{"formula": "amorphous In56Mg21Sn16Zn7 oxide", "xc": "r²SCAN+rVV10", "remark": "a learned potential made the glass", "ρ [g/cm^3]": 6.161, "elastic modulus [GPa]": 112, "cation coordination number (mean)": 5.36, "average nearest-neighbor bond length [Å]": 2.109, "E_form [eV per atom]": -1.95}
{"formula": "amorphous Al62Zn20Si18 oxide", "xc": "r²SCAN+rVV10", "remark": "a learned potential made the glass", "ρ [g/cm^3]": 3.403, "elastic modulus [GPa]": 125, "cation coordination number (mean)": 4.35, "average nearest-neighbor bond length [Å]": 1.808, "E_form [eV per atom]": -2.89}
{"formula": "melt-quenched amorphous Sb₀.₃₈Se₀.₃₇As₀.₂₅", "xc": "r²SCAN", "remark": "a learned potential made the glass", "εs": 24.3}
{"formula": "amorphous Nb59Ti41 oxide", "xc": "r²SCAN", "remark": "a learned potential made the glass", "εs": 27.2}
{"formula": "amorphous (SiO₂)₀.₇₂₂(Al₂O₃)₀.₁₈₃(TiO₂)₀.₀₉₅", "xc": "r²SCAN", "remark": "a learned potential made the glass", "εs": 5.33}
{"formula": "amorphous Al77Y23 oxide", "xc": "r²SCAN", "remark": "a learned potential made the glass", "εs": 10.0}
{"formula": "amorphous Co68B22P10", "xc": "r²SCAN", "remark": "a learned potential made the glass", "ρ [g/cm^3]": 7.850, "average atomic coordination": 11.6, "average nearest-neighbor bond length [Å]": 2.370, "E_form [eV per atom]": -0.0716}
{"formula": "a-Fe₀.₅₈B₀.₃₅Co₀.₀₇", "xc": "r²SCAN", "remark": "a learned potential made the glass", "ρ [g/cm^3]": 7.145, "average atomic coordination": 11.9, "average nearest-neighbor bond length [Å]": 2.373, "E_form [eV per atom]": -0.0429}
{"formula": "amorphous Sn76Mg24 oxide", "xc": "r²SCAN with HSE06's shift", "remark": "a learned potential made the glass", "computed E_Tauc [eV]": 2.59, "n(633 nm)": 2.003}
{"formula": "melt-quenched amorphous In₀.₃₆Sn₀.₃₄Si₀.₃O₁.₈₂", "xc": "r²SCAN with HSE06's shift", "remark": "a learned potential made the glass", "n(633 nm)": 1.895}
{"formula": "melt-quenched amorphous Y₀.₅₅Zr₀.₃Nb₀.₁₅O₁.₈", "xc": "r²SCAN+rVV10", "remark": "a learned potential made the glass", "ρ [g/cm^3]": 5.264, "elastic modulus [GPa]": 123, "cation coordination number (mean)": 6.45, "average nearest-neighbor bond length [Å]": 2.212, "E_form [eV per atom]": -3.65}
{"formula": "melt-quenched amorphous Si₀.₄₈Sc₀.₃Mg₀.₂₂O₁.₆₃", "xc": "a learned potential", "ρ [g/cm^3]": 2.872, "atomic density (N) [atoms/nm³]": 77.88, "mean coordination number (CN) of cations": 4.715}
{"formula": "amorphous Ge27Sb22Se51", "xc": "HSE06", "remark": "a learned potential made the glass", "computed energy gap excluding band tails [eV]": 1.74}
{"formula": "melt-quenched amorphous Ga₀.₃₈Sn₀.₃₃In₀.₂₉Ox", "xc": "r²SCAN", "remark": "a learned potential made the glass", "εs": 14.1}
{"formula": "amorphous Si55Al28Ca17 oxide", "xc": "r²SCAN with HSE06's shift", "remark": "a learned potential made the glass", "computed E_Tauc [eV]": 6.65, "n(633 nm)": 1.561}
{"formula": "melt-quenched amorphous Ge₀.₄S₀.₂₈₆Te₀.₂₆₄Ga₀.₀₅", "xc": "r²SCAN+D3", "remark": "a learned potential made the glass", "E_form [eV per atom]": -0.129}
{"formula": "melt-quenched amorphous Hf₀.₃₆Al₀.₂₈Zr₀.₂₃Sc₀.₁₃O₁.₇₉", "xc": "r²SCAN with HSE06's shift", "remark": "a learned potential made the glass", "computed E_Tauc [eV]": 5.41, "n(633 nm)": 2.048}
{"formula": "melt-quenched amorphous Zn₀.₇₅Hf₀.₂₅O₁.₂₅", "xc": "r²SCAN with HSE06's shift", "remark": "a learned potential made the glass", "n(633 nm)": 2.024}
{"formula": "melt-quenched amorphous Se₀.₅₈₅Te₀.₁₉₅Sb₀.₁₂Si₀.₁", "xc": "r²SCAN+D3", "remark": "a learned potential made the glass", "computed energy gap excluding band tails [eV]": 1.35}
{"formula": "a-W₀.₇₆Co₀.₂₄", "xc": "r²SCAN", "remark": "a learned potential made the glass", "ρ [g/cm^3]": 17.11, "average atomic coordination": 12.7, "average nearest-neighbor bond length [Å]": 2.789, "E_form [eV per atom]": 0.356}
{"formula": "melt-quenched amorphous W-N (20 at.% N, balance W)", "xc": "r²SCAN", "remark": "a learned potential made the glass", "ρ [g/cm^3]": 17.15, "average atomic coordination": 11.0, "average nearest-neighbor bond length [Å]": 2.756, "E_form [eV per atom]": 0.210}
{"formula": "melt-quenched amorphous B₀.₅₆Si₀.₂₃Ca₀.₂₁O₁.₅₁", "xc": "r²SCAN with HSE06's shift", "remark": "a learned potential made the glass", "computed E_Tauc [eV]": 6.96, "n(633 nm)": 1.550}
{"formula": "melt-quenched amorphous silicon-boron-nitrogen-hydrogen (14 at.% Si, 64 at.% B, 7 at.% N and 15 at.% H, density 2.358 g/cm³)", "xc": "r²SCAN", "remark": "a learned potential made the glass", "εs": 16.4}
{"formula": "melt-quenched amorphous Ti₀.₄₉Ba₀.₃₆Nb₀.₁₅O₁.₇₁", "xc": "r²SCAN with HSE06's shift", "remark": "a learned potential made the glass", "computed E_Tauc [eV]": 4.33, "n(633 nm)": 2.054}
{"formula": "amorphous Zr58Al37Ti5 oxide", "xc": "r²SCAN+rVV10", "remark": "a learned potential made the glass", "ρ [g/cm^3]": 4.696, "elastic modulus [GPa]": 139, "cation coordination number (mean)": 5.76, "average nearest-neighbor bond length [Å]": 2.025, "E_form [eV per atom]": -3.48}
{"formula": "melt-quenched amorphous Zn₀.₈Ge₀.₂O₁.₂", "xc": "r²SCAN+rVV10", "remark": "a learned potential made the glass", "ρ [g/cm^3]": 5.213, "elastic modulus [GPa]": 82.2, "cation coordination number (mean)": 4.14, "average nearest-neighbor bond length [Å]": 1.937, "E_form [eV per atom]": -1.61}
{"formula": "amorphous Ge34Si30Te36", "xc": "r²SCAN with HSE06's shift", "remark": "a learned potential made the glass", "n(1550 nm)": 4.159}
{"formula": "melt-quenched amorphous Se₀.₇₁As₀.₁₆Ge₀.₁₃", "xc": "r²SCAN with HSE06's shift", "remark": "a learned potential made the glass; this method failed a lab check: Tauc gap, between like materials", "computed E_Tauc [eV]": 1.72}
{"formula": "melt-quenched amorphous Ge₀.₅Se₀.₂₁Te₀.₁₅Si₀.₁₄", "xc": "r²SCAN with HSE06's shift", "remark": "a learned potential made the glass", "n(1550 nm)": 4.086}
{"formula": "amorphous Zr41Hf32Ba27 oxynitride with 47% N", "xc": "r²SCAN+rVV10", "remark": "a learned potential made the glass", "ρ [g/cm^3]": 6.592, "elastic modulus [GPa]": 91.9, "cation coordination number (mean)": 5.71, "average nearest-neighbor bond length [Å]": 2.334, "E_form [eV per atom]": -2.58}
{"formula": "melt-quenched amorphous Sb₀.₅₁Se₀.₄₉", "xc": "r²SCAN", "remark": "a learned potential made the glass", "εs": 35.1}
{"formula": "amorphous Si83Al17 oxynitride with 83% N", "xc": "r²SCAN", "remark": "a learned potential made the glass", "εs": 8.25}